{"compound": "BaMnAl3", "space_group": "Pm-3m, no. 221", "system": "neutral Al vacancy (V_Al), 40-site supercell", "method": "PBEsol", "density of states N(E) averaged over approximately EF ± 0.4 eV [states/eV per atom]": 0.489, "electron spin polarization in an energy window around EF [%]": -18.23}
{"compound": "BaRh3Ge2", "space_group": "Imma", "system": "neutral Rh vacancy (site 1 of 2), 36-atom cell", "method": "PBEsol", "density of states N(E) averaged over approximately EF ± 0.4 eV [states/eV per atom]": 0.392}
{"compound": "NbNi17", "space_group": "P-6m2", "system": "far pair", "method": "LDA", "density of states N(E) averaged over approximately EF ± 0.4 eV [states/eV per atom]": 1.626, "electron spin polarization in an energy window around EF [%]": -37.73, "net spin magnetic moment per cell [Bohr magnetons]": 12.05, "maximum spin magnetic moment on a single atom [Bohr magnetons]": 0.541}
{"compound": "V5Cr", "space_group": "Cmmm", "system": "Mn substituting for V (site 2 of 3), 10% Mn", "method": "HSE12s", "density of states N(E) averaged over approximately EF ± 0.4 eV [states/eV per atom]": 0.693}
{"compound": "NbIr2Rh", "space_group": "P4/mmm, no. 123", "system": "Ta dopant on a Nb site (Ta_Nb), doped with 12.5% tantalum", "method": "WC", "density of states N(E) averaged over approximately EF ± 0.4 eV [states/eV per atom]": 0.475}
{"compound": "Sc5Si2Sb", "space_group": "Fmmm, no. 69", "method": "optB88-vdW", "density of states N(E) averaged over approximately EF ± 0.4 eV [states/eV per atom]": 1.213}
{"compound": "Zr6PdSn2", "space_group": "P31m, no. 157", "system": "In dopant on a Sn site (In_Sn), 1 out of 6", "method": "HISS", "density of states N(E) averaged over approximately EF ± 0.4 eV [states/eV per atom]": 0.613}
{"compound": "TaN", "space_group": "P63/mmc, no. 194", "method": "optB88-vdW", "density of states N(E) averaged over approximately EF ± 0.4 eV [states/eV per atom]": 0.173}
{"compound": "Ta2NbN3", "space_group": "P63/mmc", "system": "neutral B interstitial, 48-atom cell", "method": "PBEsol", "density of states N(E) averaged over approximately EF ± 0.4 eV [states/eV per atom]": 0.301}
{"compound": "Ga5Al3N6P2", "space_group": "Cm", "system": "Mg substituting for Al (site 3 of 3), 1 in 6", "method": "BEEF-vdW", "density of states N(E) averaged over approximately EF ± 0.4 eV [states/eV per atom]": 0.059}
{"compound": "IrAg2CuAl4", "space_group": "P3m1", "system": "neutral Ag-on-Al antisite (next to 3 Ir), 32-atom cell", "method": "r²SCAN", "density of states N(E) averaged over approximately EF ± 0.4 eV [states/eV per atom]": 0.250}
{"compound": "2H-TaS2", "space_group": "P63/mmc", "system": "O substituting for S, 1 in 16", "method": "optB86b-vdW", "remark": "doubtful: the cells may differ in a second way, such as a distortion that only some of them made, so their differences needn't come from the stated change", "density of states N(E) averaged over approximately EF ± 0.4 eV [states/eV per atom]": 0.612}
{"compound": "Sc2Ga2Al", "space_group": "P4/mbm, no. 127", "method": "r²SCAN", "density of states N(E) averaged over approximately EF ± 0.4 eV [states/eV per atom]": 0.449}
{"compound": "PdZn8", "space_group": "I4/mmm, no. 139", "system": "Ag dopant on a Zn site (Ag_Zn) (next to 2 Pd and 10 Zn), 1 out of 24", "method": "HSE06", "density of states N(E) averaged over approximately EF ± 0.4 eV [states/eV per atom]": 0.197}
{"compound": "Zr2Sn", "space_group": "P63/mmc, no. 194", "method": "HSE06", "density of states N(E) averaged over approximately EF ± 0.4 eV [states/eV per atom]": 0.387}
{"compound": "β-MoGe2", "space_group": "I4/mmm, no. 139", "method": "r²SCAN+SOC", "density of states N(E) averaged over approximately EF ± 0.4 eV [states/eV per atom]": 0.201}
{"compound": "CaAu2In", "space_group": "P63/mmc, no. 194", "system": "Sn dopant on an In site (Sn_In), 1 out of 8", "method": "r²SCAN+SOC", "density of states N(E) averaged over approximately EF ± 0.4 eV [states/eV per atom]": 0.363}
{"compound": "Ca4PtBiO", "space_group": "I4mm, no. 107", "method": "HSE03", "density of states N(E) averaged over approximately EF ± 0.4 eV [states/eV per atom]": 0.290}
{"compound": "BaIr2Sn2", "space_group": "I4/mmm", "system": "neutral Ba vacancy, 25-atom cell", "method": "PBEsol", "density of states N(E) averaged over approximately EF ± 0.4 eV [states/eV per atom]": 0.379}
{"compound": "Y6In2NO", "space_group": "Fm-3m, no. 225", "method": "PBEsol", "density of states N(E) averaged over approximately EF ± 0.4 eV [states/eV per atom]": 0.446, "shear modulus (VRH average) [GPa]": 63.66, "E_VRH [GPa]": 155.2, "single-crystal elastic constant C11 [GPa]": 180.6, "single-crystal elastic constant C12 [GPa]": 47.58, "single-crystal elastic constant C44 [GPa]": 61.82}
{"compound": "Co2Ga2Sn", "space_group": "P-3m1, no. 164", "system": "neutral Co vacancy (V_Co), 30-site supercell", "method": "r²SCAN", "density of states N(E) averaged over approximately EF ± 0.4 eV [states/eV per atom]": 0.640}
{"compound": "TiAl3", "space_group": "C2/m, no. 12", "method": "PBEsol", "remark": "doubtful: it relaxed to a cell whose proportions differ from the given one's by over 8%", "density of states N(E) averaged over approximately EF ± 0.4 eV [states/eV per atom]": 0.561}
{"compound": "Ta2V3Co", "space_group": "R-3m, no. 166", "system": "Nb dopant on a vanadium site (Nb_V), 1 out of 12", "method": "MS-B86bl", "density of states N(E) averaged over approximately EF ± 0.4 eV [states/eV per atom]": 1.067}
{"compound": "Sr2Pd3ZnAlGa3", "space_group": "Cm, no. 8", "method": "PBEsol", "density of states N(E) averaged over approximately EF ± 0.4 eV [states/eV per atom]": 0.521, "ΔE_mix vs. P-4m2 Sr2Pd3ZnGa4 and P-4m2 Sr2Pd3ZnAl4 [meV atom⁻¹]": -0.508}
{"compound": "Hf2TiSe2Te4", "system": "neutral Hf vacancy (V_Hf) in a sheet, 27-site supercell", "method": "PBEsol", "density of states N(E) averaged over approximately EF ± 0.4 eV [states/eV per atom]": 0.359}
{"compound": "Ti4GeC2Bi", "space_group": "P-6m2, no. 187", "system": "neutral Ti-on-Bi antisite defect (Ti_Bi), 32-site supercell", "method": "HSE06", "density of states N(E) averaged over approximately EF ± 0.4 eV [states/eV per atom]": 0.430}
{"compound": "Fe13Ge3", "space_group": "Pm-3m, no. 221", "system": "Pd dopant on a Fe site (Pd_Fe) (site 4 of 4), doped with 7.69% palladium", "method": "r²SCAN", "density of states N(E) averaged over approximately EF ± 0.4 eV [states/eV per atom]": 0.598, "electron spin polarization in an energy window around EF [%]": -41.88, "net spin magnetic moment per cell [Bohr magnetons]": 31.25, "maximum spin magnetic moment on a single atom [Bohr magnetons]": 2.975}
{"compound": "NiCuAl2", "space_group": "Fm-3m, no. 225", "system": "Fe dopant on an Al site (Fe_Al), 1 out of 16", "method": "SOGGA", "density of states N(E) averaged over approximately EF ± 0.4 eV [states/eV per atom]": 0.318, "electron spin polarization in an energy window around EF [%]": -12.20, "net spin magnetic moment per cell [Bohr magnetons]": 3, "maximum spin magnetic moment on a single atom [Bohr magnetons]": 2.561}
{"compound": "Zr3RhGa5", "space_group": "P31m, no. 157", "system": "neutral Ga vacancy (V_Ga) (9-fold site), 27-site supercell", "method": "HSE06", "density of states N(E) averaged over approximately EF ± 0.4 eV [states/eV per atom]": 0.293}
{"compound": "Ti4C2SbP", "space_group": "P-6m2, no. 187", "system": "Ge dopant on a Sb site (Ge_Sb), 1 out of 4", "method": "vdW-DF3-opt1", "density of states N(E) averaged over approximately EF ± 0.4 eV [states/eV per atom]": 0.469}
{"compound": "Ti3Co2Au3", "space_group": "P-62m, no. 189", "system": "Cd dopant on an Au site (Cd_Au), 1 out of 9", "method": "PBEsol", "density of states N(E) averaged over approximately EF ± 0.4 eV [states/eV per atom]": 0.727}
{"compound": "Sr3Zn8Ga3", "space_group": "C2/m, no. 12", "method": "PBEsol", "density of states N(E) averaged over approximately EF ± 0.4 eV [states/eV per atom]": 0.417}